Formula; Space group; System; Method; Remark; Computed bandgap energy [eV]
Ag2Cd2In2TeSe5; P1; on the lattice of Ag2Zn2In2TeSe5; mBJ; doubtful: the cells may differ in a second way, such as a distortion that only some of them made, so their differences needn't come from the stated change; 0.95